[HSE06] La6Te3SeS2 (space group #12) (remark: doubtful: it includes the strain energy of another functional's geometry): formation energy from the elements = -2.07 eV/atom
[PET-OMat-S (machine-learned potential)] V2Ni3PtSi6 (space group Fmm2): formation energy from the elements = -0.37 eV/atom
[LDA] InAl3PAs3 (space group #160) (remark: doubtful: it includes the strain energy of another functional's geometry): formation energy from the elements = -0.41 eV/atom
[r2SCAN+SOC] Sc3In2Ga2N7 (space group R3m): formation energy from the elements = -0.92 eV/atom
[r2SCAN+rVV10] Lu2PbCl2 (space group #166), ultrathin sheet, 1 ML: formation energy from the elements = -1.51 eV/atom
[HSE06] La2RhPtP2 (space group #187) (remark: doubtful: it includes the strain energy of another functional's geometry): formation energy from the elements = -1.53 eV/atom
[optB86b-vdW] Ag3Cu (space group #123) (remark: doubtful: it includes the strain energy of another functional's geometry): formation energy from the elements = 0.05 eV/atom
[vdW-DF2] phi-Mn3Al10 (remark: doubtful: it includes the strain energy of another functional's geometry): formation energy from the elements = -0.25 eV/atom
[r²SCAN] FeCr2Se4 (space group #12): formation energy from the elements = -0.68 eV/atom
[MACE-MPA-0 (machine-learned potential)] Co2Pt6Cu5Ni3 (space group #5): formation energy from the elements = -0.08 eV/atom
[r2SCAN-L] Ti4NbRu5 (space group #123) (remark: doubtful: it includes the strain energy of another functional's geometry): formation energy from the elements = -0.67 eV/atom
[HSE06] Na2ZrTeO6 (space group R-3): formation energy from the elements = -2.16 eV/atom
[RPA@r2SCAN] Ti4Rh4AsP3 (space group #215): formation energy from the elements = -0.94 eV/atom
[TM] SbAsO3 (space group P21/c), sheet, 1 layer (remark: doubtful: it includes the strain energy of another functional's geometry): formation energy from the elements = -1.32 eV/atom
[r²SCAN] MgSc5N6 (space group C2/m): formation energy from the elements = -1.88 eV/atom
[r²SCAN] CsVSe2 (space group #15): formation energy from the elements = -1.20 eV/atom
[PET-OMat-S (machine-learned potential)] Sc2Rh3Ga (space group #164): formation energy from the elements = -0.95 eV/atom
[LDA] Co2Al3Si (space group #227) (remark: doubtful: it includes the strain energy of another functional's geometry): formation energy from the elements = -0.59 eV/atom
[HSE06] Zr2O (space group #164) (remark: doubtful: it includes the strain energy of another functional's geometry): formation energy from the elements = -1.84 eV/atom
[AM05] Np4As3P (space group #229) (remark: doubtful: it includes the strain energy of another functional's geometry): formation energy from the elements = -0.34 eV/atom
[HSE06+D3(BJ)] NbW2MoS8 (space group #6), ultrathin sheet, 1 ML (remark: doubtful: it includes the strain energy of another functional's geometry): formation energy from the elements = -0.93 eV/atom
[HSE06] NiV2S4 (space group C2/m) (remark: doubtful: it includes the strain energy of another functional's geometry): formation energy from the elements = -0.90 eV/atom
[r2SCAN-L] IrNiSe4 (space group #12) (remark: doubtful: it includes the strain energy of another functional's geometry): formation energy from the elements = -0.31 eV/atom
[GAM] PtAu2 (space group P-3m1) (remark: doubtful: it includes the strain energy of another functional's geometry): formation energy from the elements = 0.04 eV/atom
[LDA] AuGaTe2 (space group #122): formation energy from the elements = -0.06 eV/atom
[HSE06] LaCuHf2N4 (space group Cmcm): formation energy from the elements = -1.38 eV/atom
[PBEsol] Sr2AgB2S6 (space group #12): formation energy from the elements = -0.99 eV/atom
[PET-OMAD-S (machine-learned potential)] Ba2CaB2Se6 (space group #12): formation energy from the elements = -1.13 eV/atom
[TPSS] TaVO5 (space group #85): formation energy from the elements = -2.55 eV/atom
[LDA] PbZrO3 (space group P21/c) (remark: doubtful: it includes the strain energy of another functional's geometry): formation energy from the elements = -2.77 eV/atom
[r2SCAN+D4] In4HgSe3 (space group #31) (remark: doubtful: it includes the strain energy of another functional's geometry): formation energy from the elements = -0.39 eV/atom
[rVV10] Zr3TiSe8 (space group #166), ultrathin sheet, 1 ML: formation energy from the elements = -1.14 eV/atom